* InP(100)-(2×2), ending in P dimers with one H each, etch step *In + *PH + HF(g) + NH3(g) → *In-F + *PH-H + NH3(g) (HF splitting its H-F bond over In and PH, with NH3 as the proton's relay), 1.39 nm² slab cell: r²SCAN+rVV10 indium-fluorine distance in the transition-state geometry, for the bond that forms 2.13 Å, nitrogen-hydrogen distance in the transition-state geometry, for the bond that forms 1.02 Å, phosphorus-hydrogen distance in the transition-state geometry, for the bond that forms 1.75 Å, interatomic F-H distance in the activated complex (bond cleaved by the reaction) 2.18 Å, interatomic N-H distance in the activated complex (bond cleaved by the reaction) 1.29 Å, lower limit of the imaginary vibrational frequency at the transition state 751 cm⁻¹